First-principles data

H-covered Si(111), reaction BCl3(g) + H* → BCl2* + HCl(g) (exchange with a surface group; the two bonds swap partners) at a surface Si atom, 1.15 nm² cell | HSE06-D3(BJ)//r2SCAN+rVV10 with a CCSD(T) cluster correction (remark: not checked against measurements) | adsorption energy before reaction (negative if bound) -0.31 eV | reaction energy (from the separated reactants to the separated products) 0.52 eV | reaction energy (from the separated reactants to the adsorbed products, before desorption) 0.34 eV | desorption energy of the gaseous product 0.18 eV
amorphous SiO2 with 4.1 OH/nm², reaction O-SiMe(OMe)2* + H2O → O-SiMe(OH)(OMe)* + MeOH (co-reactant's ligand exchange; following O-H* + SiMe(OMe)3 → O-SiMe(OMe)2* + MeOH; the grafted Si is bonded to one O of the surface), 1.45 nm² slab cell | HSE06-D3(BJ)//r2SCAN+rVV10 (remark: not checked against measurements; one patch of a glass that a learned potential made) | adsorption energy before reaction (negative if bound) -0.50 eV | reaction energy (from the separated reactants to the separated products) 0.20 eV | reaction energy (from the separated reactants to the separated products, at the best site found) -0.02 eV | reaction energy (from the separated reactants to the adsorbed products, before desorption) -0.23 eV | desorption energy of the gaseous product 0.44 eV